Computed values

S substituting for Al at the metastable form of the coincidence interface of Al-terminated θ-CuAl2(001) with Ta-terminated WC-type TaN(0001), one solute atom per 1.08 nm², matched at 3:15 surface cells, rotated by 15°, TaN strained by 0.1% and -3.7% / DFT-r2SCAN (remark: not checked against measurements; an idealized interface, with no sites tried inside the TaN; the clean interface may be only metastable; the fracture surfaces are metastable; the host has moments that may be an artifact; the conductor would break within itself first) / E_seg at the TaN fracture surface vs. a bulk CuAl2 substitutional site (negative = bound): -4.67 eV
α-cristobalite SiO2(101) with 4.9 single silanols per nm², etch step (*O)3Si(SH) + HCl(g) → (*O)2SiCl(SH) + *OH (HCl breaking the Si-O back bond), 1.63 nm² cell / RPBE//r2SCAN+rVV10 (remark: r2SCAN+rVV10 missed its lab check on barriers) / activation energy Ea with respect to the adsorbed reactant state: 1.85 eV / TS energy relative to isolated reactants: 1.72 eV / back-reaction barrier: 0.39 eV
β-Si3N4(0001) with 6.0 × 10¹⁴ OH/cm² and 6.0 × 10¹⁴ NH/cm², etch step (*N)2(*NH)SiF + H2O(g) → (*N)2SiF(OH)···*NH2 (H2O adding across the Si-N back bond (to *NH)), periodic slab with a lateral area of 1.50 nm² / transition-state theory on r2SCAN+rVV10 (remark: this method missed its lab check on barriers; the surface is metastable, as it has a lower form) / log10(r/s⁻¹) for barrier crossing per vacant site from the gas at 1 Torr and 25 °C: -18.7 / log10(r/s⁻¹) for barrier crossing per vacant site from the gas at 1 Torr and 250 °C: -9.9 / log10(r/s⁻¹) for barrier crossing per vacant site from the gas at 1 Torr and 600 °C: -5.1 / base-10 logarithm of the first-order rate constant in s⁻¹ for reaction of the adsorbed reactant at 25 °C: -17.5 / base-10 logarithm of the first-order rate constant in s⁻¹ for reaction of the adsorbed reactant at 250 °C: -4.8 / base-10 logarithm of the first-order rate constant in s⁻¹ for reaction of the adsorbed reactant at 600 °C: 1.9
amorphous InGaZnO4 with a low mass density of 5.24 g cm⁻³, O atom (of a hydroxyl; neighbours Zn at 1.97 Å (which has 4 O), In at 2.12 Å (4 O), In at 2.49 Å (6 O); H at 0.975 Å; 0.97 Å from the defect) at interstitial H (charge +1; as a hydroxyl; nearest metals Zn at 2.4 Å, In at 2.6 Å, In at 2.9 Å, In at 3.1 Å and Ga at 3.2 Å) / DFT-r2SCAN (remark: not checked against measurements; a learned potential made the glass; without the cell's charged background, about 0.2 eV higher per unit of positive charge; with the core hole its sign may differ) / initial-state O 1s core-level binding energy shift relative to the O average in the defect-free film: 1.38 eV / O 1s binding energy shift without final-state effects, relative to the same atom in the absence of the defect: 1.99 eV
dissociative (e,2e) reaction of gas-phase ReOBr leading to neutral ReO and the Br⁺ ion / ωB97M-V//ωB97X-D3(BJ) (remark: not checked against measurements; a ground state's spin is unsure; lacks the spin-orbit correction) / thermodynamic threshold (T = 0 K): 15.76 eV
F-atom loss on electron ionization of gaseous CFClI (products: CClI⁺ + F + 2 e⁻) / PBE0-D3(BJ)//ωB97X-D3(BJ) (remark: not checked against measurements) / thermodynamic threshold (T = 0 K): 12.82 eV
otherwise H-covered Si(110), band of the Si-H stretch of SiH bonded to Ge and two Si (one mode per cell) at the reacting site before the step Cl* + H* → HCl(g) (at two bonded surface atoms (Si-Cl and Ge-H)), 1.3 nm² cell / DFT-PBEsol (remark: not checked against measurements) / out-of-plane IR intensity per cell: 5.3 km/mol
*CH3CH2CH2CH3 → *CH3CH2CH2CH2 + *H over Ir(211) / r2SCAN+rVV10//rev-vdW-DF2 (remark: not checked against measurements) / reaction energy relative to isolated adsorbed species, without coadsorbate interactions: -0.85 eV
aqueous Si(OH)3-CH=CH2, dash indicates the target bond, before onset of attack / ωB97M-V/SMD//B3LYP-D4 / Si-C WBO (bond to leaving group): 0.77 / IAO atomic charge at the Si centre: 1.85 e / net atomic charge of the leaving C from IAO population analysis: -0.63 e / energy of the highest occupied molecular orbital: -10.302 eV / LUMO energy level (E_LUMO, potentially a diffuse state): 0.761 eV
Si0.5Ge0.5(100)-(2×1) with Cl-capped dimers (one Cl per dimer atom) and adsorbed B2H6, intact molecule, surface coverage 0.82 nm^-2 / r2SCAN+rVV10 (remark: one random arrangement of the alloy) / energy cost of deforming the surface to its adsorbed geometry: 0.00 eV / adsorbate distortion energy: 0.00 eV / interaction energy between the deformed adsorbate and the deformed surface: -0.19 eV / nonlocal correlation contribution to the adsorption energy (dispersion): -0.12 eV
ZB indium phosphide, Cd–O complex (Cd_In–O_P), charge 0, C3v symmetry, atom: the defect's O, with 3 In as neighbours / DFT-r2SCAN (remark: the structure may be metastable in r2SCAN) / Einstein frequency along the stiffest axis (all other atoms fixed): 377 cm^-1 / ν̃_E (intermediate-stiffness axis, all other atoms fixed): 376 cm^-1 / single-atom vibrational frequency in the softest direction with all other atoms frozen: 217 cm^-1
hcp magnesium / RPBE / a: 3.2295 Å / unit-cell edge length c: 5.2454 Å; vs observed: a = 3.21 Å (hex)